Relaxed structures from a DFT study of gaseous Zr(NCO)(NMe2)3; name: tris(dimethylamido)(isocyanato)zirconium

They can include metastable forms and fragments. An ion may have rearranged or come apart. Learned potentials proposed many of the starting structures.

The neutral form of Zr(NCO)(NMe2)3 (7 C, 18 H, 4 N, 1 O and 1 Zr atoms, singlet), relaxed in ωB97X-D3(BJ):
31
pbc="F F F"
Zr -0.372 0.096 0.184
O -4.298 1.063 2.132
C -3.266 0.813 1.618
N -2.218 0.559 1.098
C 1.173 1.084 2.405
N 1.063 -0.114 1.591
C 1.939 -1.187 2.004
H 0.927 0.893 3.466
H 2.186 1.527 2.36
H 0.466 1.861 2.05
H 1.796 -2.064 1.354
H 3.004 -0.892 1.941
H 1.743 -1.499 3.048
C -0.978 -2.714 0.003
N -0.528 -1.631 -0.853
C -0.359 -2.008 -2.238
H -1.105 -2.359 1.046
H -1.957 -3.12 -0.315
H -0.253 -3.55 0.034
H -1.302 -2.384 -2.679
H -0.028 -1.14 -2.829
H 0.402 -2.804 -2.354
C -0.86 1.804 -2.084
N 0.169 1.572 -1.085
C 1.297 2.47 -1.184
H -0.482 1.656 -3.114
H -1.703 1.097 -1.947
H -1.286 2.823 -2.018
H 2.03 2.247 -0.394
H 0.989 3.529 -1.078
H 1.812 2.372 -2.159

The cation of Zr(NCO)(NMe2)3 (7 C, 18 H, 4 N, 1 O and 1 Zr atoms, charge +1, doublet), relaxed in ωB97X-D3(BJ):
31
pbc="F F F"
Zr 0.352 -0.295 -0.554
O 4.153 -1.8 -2.215
C 3.176 -1.372 -1.752
N 2.166 -0.918 -1.264
C -0.253 0.391 2.576
N 0.763 0.302 1.559
C 2.084 0.719 1.963
H -1.227 0.069 2.186
H -0.32 1.428 2.952
H 0.023 -0.248 3.434
H 2.791 0.646 1.126
H 2.437 0.081 2.794
H 2.053 1.757 2.339
C -1.524 2.085 -0.861
N -0.224 1.507 -1.168
C 0.634 2.373 -1.971
H -2.108 1.409 -0.214
H -2.112 2.265 -1.777
H -1.412 3.045 -0.328
H 0.167 2.598 -2.945
H 0.829 3.328 -1.452
H 1.602 1.882 -2.166
C -0.53 -3.007 -0.229
N -1.082 -1.655 -0.332
C -2.536 -1.624 -0.282
H 0.575 -2.983 -0.268
H -0.872 -3.647 -1.061
H -0.819 -3.485 0.723
H -2.971 -2.222 -1.1
H -2.908 -2.035 0.674
H -2.909 -0.594 -0.385

The anion of Zr(NCO)(NMe2)3 (7 C, 18 H, 4 N, 1 O and 1 Zr atoms, charge -1, doublet), relaxed in ωB97X-D3(BJ):
31
pbc="F F F"
Zr 0.37 -0.451 0.068
O 3.551 -3.68 0.716
C 2.738 -2.813 0.553
N 1.942 -1.946 0.395
C -1.072 -0.593 2.783
N -1.162 -1.001 1.401
C -2.329 -1.801 1.153
H -1.006 -1.455 3.485
H -1.95 0.014 3.104
H -0.175 0.032 2.94
H -2.371 -2.098 0.091
H -3.277 -1.259 1.383
H -2.349 -2.737 1.759
C 1.627 2.434 0.822
N 0.485 1.605 0.56
C -0.731 2.373 0.464
H 1.795 3.206 0.032
H 2.541 1.818 0.881
H 1.544 2.992 1.786
H -0.97 2.92 1.406
H -1.59 1.71 0.256
H -0.7 3.137 -0.348
C 1.443 0.115 -2.581
N 0.224 -0.416 -2.023
C -0.778 -0.673 -3.014
H 1.945 -0.589 -3.282
H 2.178 0.326 -1.776
H 1.291 1.074 -3.126
H -1.061 0.241 -3.589
H -0.456 -1.428 -3.768
H -1.695 -1.058 -2.536

The neutral form of Zr(NCO)(NMe2)2 (5 C, 12 H, 3 N, 1 O and 1 Zr atoms, doublet), relaxed in ωB97X-D3(BJ):
22
pbc="F F F"
Zr -0.174 0.098 0.596
O -1.382 0.866 4.83
C -1.071 0.654 3.716
N -0.753 0.437 2.58
C 0.306 1.702 -2.091
N -0.065 1.649 -0.693
C -0.417 2.949 -0.143
H 0.563 0.698 -2.464
H -0.521 2.088 -2.718
H 1.185 2.354 -2.255
H -0.693 2.857 0.923
H -1.282 3.396 -0.669
H 0.427 3.663 -0.204
C 0.145 -2.814 1.002
N 0.269 -1.777 -0.009
C 0.696 -2.281 -1.297
H -0.183 -2.381 1.964
H 1.109 -3.327 1.184
H -0.601 -3.58 0.715
H 1.687 -2.77 -1.235
H 0.776 -1.462 -2.029
H -0.019 -3.022 -1.703

The cation of Zr(NCO)(NMe2)2 (5 C, 12 H, 3 N, 1 O and 1 Zr atoms, charge +1, singlet), relaxed in ωB97X-D3(BJ):
22
pbc="F F F"
Zr -0.659 -0.055 0.323
O -2.405 0.894 4.239
C -1.965 0.636 3.198
N -1.504 0.366 2.108
C 0.473 1.514 -2.134
N -0.316 1.44 -0.907
C -0.931 2.719 -0.532
H 0.897 0.531 -2.387
H -0.156 1.844 -2.978
H 1.305 2.227 -2.018
H -1.518 2.612 0.397
H -1.608 3.074 -1.326
H -0.16 3.487 -0.355
C 0.448 -2.553 1.364
N 0.483 -1.651 0.207
C 1.395 -2.091 -0.845
H -0.257 -2.181 2.128
H 1.443 -2.626 1.832
H 0.124 -3.562 1.062
H 2.43 -2.135 -0.468
H 1.371 -1.398 -1.699
H 1.111 -3.092 -1.208

The anion of Zr(NCO)(NMe2)2 (5 C, 12 H, 3 N, 1 O and 1 Zr atoms, charge -1, singlet), relaxed in ωB97X-D3(BJ):
22
pbc="F F F"
Zr 0.064 0.375 0.806
O 1.14 2.755 4.496
C 0.871 2.145 3.508
N 0.606 1.544 2.516
C 1.476 -0.83 -1.748
N 1.555 -0.433 -0.367
C 2.878 -0.588 0.187
H 1.697 -1.913 -1.889
H 0.468 -0.638 -2.151
H 2.192 -0.267 -2.386
H 2.894 -0.271 1.245
H 3.634 0.025 -0.353
H 3.226 -1.643 0.162
C -2.95 1.063 -0.166
N -1.799 0.209 -0.062
C -1.997 -1.086 -0.676
H -3.226 1.268 -1.224
H -2.747 2.035 0.312
H -3.847 0.623 0.326
H -2.864 -1.632 -0.249
H -1.113 -1.731 -0.511
H -2.159 -1.009 -1.776
